First-principles data

Crystal & System & Functional & Remark & Result \\
\hline
pristine W(110) & ordered monolayer of the thiol C6H5F9S (R-SH → RS* + ½ H2, R = 1H,1H,2H,2H-perfluorohexyl) & r²SCAN+rVV10 on rev-vdW-DF2 geometries & this kind of calculation missed its lab check & packing density with the lowest energy per molecule (out of 2.36, 2.83 and 3.54) 2.36 molecules/nm² \\
pristine Ru(0001) & ordered monolayer of the carboxylic acid C9H18O2 (R-COOH → RCOO* + ½ H2, R = octyl) & rev-vdW-DF2 & this kind of calculation missed its lab check & packing density with the lowest energy per molecule (out of 3.97, 4.54 and 5.29) 4.54 molecules/nm² \\
clean monoclinic WO3(001) & ordered monolayer of the alcohol C10H5F17O (R-OH → RO* + H*, R = 1H,1H,2H,2H-perfluorodecyl, H* on a surface anion) & r²SCAN+rVV10 on rev-vdW-DF2 geometries & this kind of calculation missed its lab check; at one density or more, protons moved, so the layer isn't quite the equation's product & packing density with the lowest energy per molecule (out of 1.84 and 3.69) 1.84 molecules/nm² \\
clean monoclinic HfO2(-111) & ordered monolayer of the phosphonic acid C4H11O3P (R-PO(OH)2 → RPO3H* + H*, R = butyl, H* on a surface anion) & r²SCAN+rVV10 on rev-vdW-DF2 geometries & this kind of calculation missed its lab check; at one density or more, a proton has passed between the heads, so the equation gives their average form; at one density or more, protons moved, so the layer isn't quite the equation's product & packing density with the lowest energy per molecule (out of 2.29 and 4.58) 2.29 molecules/nm² \\
α-Al2O3(0001) hydroxylated to 15.3 bridge-bonded OH per nm² & ordered monolayer of the aminosilane C14H16F17NSi (O-H* + R-SiMe2(NMe2) → O-SiMe2R* + HNMe2, R = 1H,1H,2H,2H-perfluorodecyl) & rev-vdW-DF2 & this kind of calculation missed its lab check & packing density with the lowest energy per molecule (out of 2.04, 2.56 and 3.41) 2.04 molecules/nm² \\
pristine Ta(110) & ordered monolayer of the thiol C4H10S (R-SH → RS* + ½ H2, R = butyl) & r²SCAN+rVV10 on rev-vdW-DF2 geometries & this kind of calculation missed its lab check & packing density with the lowest energy per molecule (out of 3.72, 4.35 and 5.21) 3.72 molecules/nm² \\
clean monoclinic ZrO2(-111) & ordered monolayer of the carboxylic acid C7H6O2 (R-COOH → RCOO* + H*, R = phenyl, H* on a surface anion) & r²SCAN+rVV10 on rev-vdW-DF2 geometries & this kind of calculation missed its lab check & packing density with the lowest energy per molecule (out of 2.25 and 4.51) 2.25 molecules/nm² \\
pristine Cu(111) & ordered monolayer of the phosphonic acid C12H11O3P (R-PO(OH)2 → RPO3H* + ½ H2, R = biphenyl-4-yl) & optB88-vdW on rev-vdW-DF2 geometries & this kind of calculation missed its lab check & packing density with the lowest energy per molecule (out of 3.64, 4.55 and 5.21) 3.64 molecules/nm² \\